Simulation summary

## HgPb₃Se₄ in P-43m, cubic
GAM results
largest normal-mode wavenumber at the simulation cell's Brillouin-zone center: 125.8 cm^-1

## HfW₂AlN₄ in P3m1, trigonal
DFT (LDA) results
volume per atom: 11.8 Å^3/atom

## SrCaSc₄O₈ in F-43m, cubic
r2SCAN+D3(BJ) results
volume per atom: 13.6 Å^3/atom

## Ga₃AlPAs₃ in R3m, rhombohedral, on the lattice of In3AlPAs3
hybrid DFT (HSE06) results
calculated minimum vertical band gap: 0.535 eV

## Pt₂SeS in Fmmm, orthorhombic, -2.25% uniaxial strain along [100], other dimensions held
DFT (PBEsol) results
strain energy per atom: 5.882 meV atom⁻¹
uniaxial stress σ (positive in tension): -4.294 GPa

## silver aluminium telluride in P-4m2, tetragonal
DFT (r2SCAN) results
bulk modulus B: 48 GPa

## NaGaIn₂Br₆ in R-3, rhombohedral
DFT (PBEsol) results
m_h* (harmonic average over directions): 1.276 mₑ
Voigt–Reuss–Hill shear modulus: 5.03 GPa
Hill-averaged Young's modulus: 13.62 GPa
C11: 23.94 GPa
C12: 14.88 GPa

## BaP₂B₂O₇ in R-3m, rhombohedral
DFT (r2SCAN) results
remark: without LO-TO splitting
maximum zone-center phonon frequency (no LO-TO splitting): 1354 cm^-1

## Li2Au2SnPbO4 in C2
DFT (r2SCAN) results
lowest optical-branch frequency at the BZ center (negative for an imaginary mode): -25.27 cm^-1
mean electronic dielectric constant ε_∞: 6.560
n_∞ (orientational average): 2.561

## InAl₃PSb₃ in R3m, rhombohedral
hybrid DFT (HSE06) results
calculated minimum vertical band gap: 0.971 eV

## B2 MnZn in Pm-3m
HISS results
mean density of states in a window of roughly ±0.2 eV centred on E_F: 0.254 states/eV per atom
spin polarization ratio near the Fermi energy: -24.77 %
maximum site-projected spin moment: 4.404 Bohr magnetons
experiment: Mn0.50Zn0.50 (alloy, β1, CsCl type, Pm-3m): ordered moment 3.4 μB (for Mn, canted, total Mn moment, neutron diffraction)

## SrMg2Sn2 in I4/mmm
MACE-MPA-0 (machine-learned potential) results
volume per atom: 28.2 Å^3/atom

## CrAl₅ in P6₃22, hexagonal
DFT (r2SCAN) results
mean density of states in a window of roughly ±0.4 eV centred on E_F: 0.275 states/eV per atom
Voigt–Reuss–Hill shear modulus: 98.14 GPa
Hill-averaged Young's modulus: 233.8 GPa
C11: 241.2 GPa
C12: 71.03 GPa
C13: 56.54 GPa

## TiAlCu₂ in P4/nmm, tetragonal
hybrid DFT (HSE06) results
mean density of states in a window of roughly ±0.2 eV centred on E_F: 0.456 states/eV per atom

## Pt₃RhCu₂Al₆ in I4mm, tetragonal, -2% biaxial strain in the (001) plane
hybrid DFT (HSE06) results
mean density of states in a window of roughly ±0.4 eV centred on E_F: 0.278 states/eV per atom
strain energy per atom: 6.979 meV atom⁻¹
mean in-plane stress σ_∥ (positive = tensile): -3.758 GPa

## Zn₄Mg₂Se₄TeS in Cm, monoclinic
PET-MAD-S 1.6 (machine-learned potential) results
lowest optical-branch frequency at the BZ center (negative for an imaginary mode): 47.27 cm^-1